Simulation summary

Crystal; Symmetry; Case; Functional; Result
B33 NiHf(010); -; 14.6 Å slab; PBEsol; "mean NN distance 2.601 angstrom; separation of the film's two opposite outermost atomic planes 12.29 angstrom; separation of the closest pair of atoms 2.573 angstrom"
hexagonal Ag2O; P-3m1; (10-11) surface, 12.1 Å film; PBE; "mean NN distance 2.293 angstrom; separation of the film's two opposite outermost atomic planes 9.925 angstrom; separation of the closest pair of atoms 2.232 angstrom"
Ga₅P₄As(010); Cm; 5.9 Å slab; PBE; "mean NN distance 2.376 angstrom; separation of the film's two opposite outermost atomic planes 4.543 angstrom; separation of the closest pair of atoms 2.346 angstrom"
orthorhombic GeS; -; free-standing 2D crystal, layer count 1; rev-vdW-DF2; "mean NN distance 2.417 angstrom; vertical distance between the top and bottom atoms 2.600 angstrom; cell length a 3.662 angstrom; lattice constant b 4.352 angstrom"
Si₃C₅; -; free-standing 2D crystal; PBEsol; "mean NN distance 1.602 angstrom; vertical distance between the top and bottom atoms 0.000 angstrom; cell length a 5.884 angstrom; average distance from C to its 3 nearest neighbors 1.662 angstrom; average distance from Si to its 3 nearest neighbors 1.772 angstrom"
Al₂Ga₂InSb₅(112̄0); R3m; 4.5 Å slab; PBE; "mean NN distance 2.667 angstrom; separation of the film's two opposite outermost atomic planes 3.146 angstrom; separation of the closest pair of atoms 2.643 angstrom"
Zn₃Li(0001); P6₃/mmc; 4.4 Å slab; PBE; "mean NN distance 2.698 angstrom; separation of the film's two opposite outermost atomic planes 3.042 angstrom; separation of the closest pair of atoms 2.663 angstrom"
Au₃Pd₂; -; (100)-oriented film, parent-cubic {211} orientation, thickness of about 8 Å, with replacement of the outermost palladium by platinum; PBEsol; "mean NN distance 2.734 angstrom; vertical distance between the top and bottom atoms 6.917 angstrom; shortest interatomic distance between a substituted site and the remainder of the film 2.707 angstrom"
Ga₃Te₂Se; Cm; free-standing 2D crystal, layer count 1; PBE+D3(BJ); "mean NN distance 2.525 angstrom; vertical distance between the top and bottom atoms 5.353 angstrom; cell length a 3.998 angstrom; lattice constant b 23.08 angstrom"
orthorhombic PdS₂(010); -; 8.4 Å slab; PBEsol; "mean NN distance 2.150 angstrom; separation of the film's two opposite outermost atomic planes 7.130 angstrom; separation of the closest pair of atoms 2.047 angstrom"
Pb2SSe; Pmmn; (100) surface, 4.3 Å film; PBE; "mean NN distance 2.750 angstrom; separation of the film's two opposite outermost atomic planes 1.980 angstrom; separation of the closest pair of atoms 2.712 angstrom"
GeC₃(100); Imm2; 7.1 Å slab; PBEsol; "mean NN distance 1.589 angstrom; separation of the film's two opposite outermost atomic planes 6.066 angstrom; separation of the closest pair of atoms 1.347 angstrom"